Q: What does r²SCAN give for Li3Mg2BiO6 (C2/m, No. 12) (remark: doubtful)?
A: The hole effective mass (harmonic mean over directions) is 1.507 m_0.

Task: estimate the AM05 result for YGaAl2N4 (P-42m, No. 111).
Answer: hole effective mass (harmonic mean over directions) 1.626 m_0

Q: What does GGA-PBEsol give for BaCaSn3O8 (Cm, No. 8)?
A: The hole effective mass (harmonic mean over directions) is 2.645 m_0, the polycrystalline shear modulus in the Voigt-Reuss-Hill approximation is 40.20 GPa, the Young's modulus E in the Hill approximation is 106.9 GPa, the Poisson's ratio (Hill) is 0.329 and the isotropic aggregate V_P is 5.285 km/s.

Task: estimate the GGA-PBEsol result for Ra3Sr3S2O4 (P-1).
Answer: hole effective mass (harmonic mean over directions) 0.914 m_0, polycrystalline shear modulus in the Voigt-Reuss-Hill approximation 26.07 GPa, Young's modulus E in the Hill approximation 64.24 GPa, maximum zone-centre phonon frequency ω_max of the modelled cell 364.2 cm^-1, Poisson's ratio (Hill) 0.232 and isotropic aggregate V_P 3.458 km/s

Task: estimate the r²SCAN result for LiYPdSi (F-43m, No. 216).
Answer: hole effective mass (harmonic mean over directions) 0.240 m_0

Q: What does r²SCAN give for BaSrSi (F-43m, No. 216) (remark: doubtful)?
A: The hole effective mass (harmonic mean over directions) is 0.669 m_0.

Q: What does r²SCAN give for CdHg2Zn3Se6 (P3m1, No. 156) (remark: doubtful: the gap is so narrow that the bands may be inverted)?
A: The hole effective mass (harmonic mean over directions) is 0.128 m_0.

Q: What does r²SCAN give for Ca6Si2O (Fm-3m, No. 225) (remark: doubtful)?
A: The hole effective mass (harmonic mean over directions) is 0.585 m_0.

Q: What does GGA-PBEsol give for Ge3Si (P-4m2, No. 115) (at 4 gigapascals)?
A: The hole effective mass (harmonic mean over directions) is 0.113 m_0.

Task: estimate the AK13 result for B7NAs6 (R3).
Answer: hole effective mass (harmonic mean over directions) 0.344 m_0

Task: estimate the SG4 result for CsLiZrBr4Cl2 (C2, No. 5) (remark: doubtful).
Answer: hole effective mass (harmonic mean over directions) 7.254 m_0

Q: What does r²SCAN give for RbKCa2As2 (P4mm, No. 99)?
A: The hole effective mass (harmonic mean over directions) is 1.174 m_0.

Task: estimate the r²SCAN result for MgGa2SiSb4 (I-42m, No. 121).
Answer: hole effective mass (harmonic mean over directions) 0.113 m_0

Q: What does r²SCAN give for Rb2AuAgS2 (C2/m, No. 12) (remark: doubtful)?
A: The hole effective mass (harmonic mean over directions) is 0.497 m_0.

Q: What does r²SCAN give for CuInSiTe4 (I-4, No. 82)?
A: The hole effective mass (harmonic mean over directions) is 0.283 m_0.

Task: estimate the LAK result for AgCaCoH6 (F-43m, No. 216).
Answer: hole effective mass (harmonic mean over directions) 1.640 m_0

Q: What does GGA-PBEsol give for Y2Cu2Te3S (Cm) (remark: doubtful: the gap is so narrow that the bands may be inverted)?
A: The hole effective mass (harmonic mean over directions) is 0.192 m_0.

Q: What does MN15-L give for CdAlSbSe (R3m, No. 160)?
A: The hole effective mass (harmonic mean over directions) is 0.250 m_0.

Q: What does DFT-LDA give for NaAlSnTe4 (I-4) (remark: doubtful)?
A: The hole effective mass (harmonic mean over directions) is 0.963 m_0.

Q: What does SCAN give for NaAg3TiSe4 (P-43m)?
A: The hole effective mass (harmonic mean over directions) is 0.597 m_0.

Task: estimate the r²SCAN result for BaCdBiH (P3m1, No. 156).
Answer: hole effective mass (harmonic mean over directions) 0.122 m_0

Q: What does GGA-PBEsol give for GaAl5N5P (R3, No. 146)?
A: The hole effective mass (harmonic mean over directions) is 0.750 m_0, the polycrystalline shear modulus in the Voigt-Reuss-Hill approximation is 91.19 GPa, the Young's modulus E in the Hill approximation is 231.2 GPa, the C11 is 305.1 GPa and the C12 is 118.3 GPa.

Q: What does GGA-PBEsol give for CaMgAsBr (P4/nmm)?
A: The hole effective mass (harmonic mean over directions) is 0.920 m_0, the polycrystalline shear modulus in the Voigt-Reuss-Hill approximation is 8.66 GPa, the Young's modulus E in the Hill approximation is 24.17 GPa, the C11 is 69.60 GPa and the C12 is 31.72 GPa.

Q: What does LDA+SOC give for LiCaP (P-6m2) (remark: doubtful)?
A: The hole effective mass (harmonic mean over directions) is 0.517 m_0.

Task: estimate the rMGGAC result for Mg3Se2Te (Imm2).
Answer: hole effective mass (harmonic mean over directions) 0.794 m_0

Task: estimate the r²SCAN result for Cs2AuH5 (I4mm).
Answer: hole effective mass (harmonic mean over directions) 1.468 m_0

Task: estimate the r²SCAN result for Ba3Mg3Sb2AsH3 (R3, No. 146).
Answer: hole effective mass (harmonic mean over directions) 0.619 m_0

Task: estimate the PBEsol+D3 result for Cd2PbS2Te (P3m1, No. 156).
Answer: hole effective mass (harmonic mean over directions) 0.314 m_0

Q: What does DFT-LDA give for Zn2SnSiP4 (I-4, No. 82)?
A: The hole effective mass (harmonic mean over directions) is 0.228 m_0.

Q: What does GGA-PBEsol give for CsRbI2 (P4/mmm, No. 123) (remark: doubtful)?
A: The hole effective mass (harmonic mean over directions) is 0.844 m_0.

Task: estimate the N12 result for La4Se3S3 (Pmc2_1, No. 26).
Answer: hole effective mass (harmonic mean over directions) 0.728 m_0 and enthalpy of mixing ΔH_mix from the Pnma end members La2S3 and La2Se3 13.09 meV per atom

Q: What does r²SCAN give for BaSrO4 (Pmmm, No. 47) (1/1 superlattice) (remark: doubtful)?
A: The hole effective mass (harmonic mean over directions) is 1.045 m_0.